First-principles data

- AgNO3 (R-3c): MACE-MPA-0 (machine-learned potential) (remark: without LO-TO splitting) top zone-centre optical mode 1234 cm⁻¹
- C11b TaNi2: PBE ρλ perpendicular to the c-axis 12.56 10⁻¹⁶ Ω m², c-axis resistivity scaling figure of merit (ρ0λ) 15.52 10⁻¹⁶ Ω m²
- Ga2BC2 (I4/mmm): RPBE cell volume per atom 11.6 Å3/atom
- Hg4SSe2Te (P3m1): PBEsol volumetric mass density 7.929 g/cm^3, average nearest-neighbour interatomic distance 2.635 angstrom, unit-cell parameter a 4.354 angstrom, unit-cell edge length c 14.29 angstrom, avg. NN distance at the Hg site (4 neighbors) 2.674 angstrom
- H2YGaO4 (Pm), -1% biaxial strain in the (001) plane: PBE E_strain 1.386 meV/atom, mean in-plane normal stress in the tension-positive convention -1.975 GPa
- HfTaN2 (P4/nmm): PET-MAD-S 1.6 (machine-learned potential) lowest optical phonon frequency at Γ (imaginary shown as negative) 64.74 cm⁻¹
- ordered MnSe0.5Te0.5 (P2/m), +3% uniaxial strain along [001], other dimensions held: PBEsol largest single-site spin moment (m_max) 4.280 μB
- hcp Cu (P6_3/mmc): SCAN electronic density of states near the Fermi level (within about 0.2 eV) 0.309 states/eV per atom, avg. Fermi velocity vF 10.53 10⁵ m/s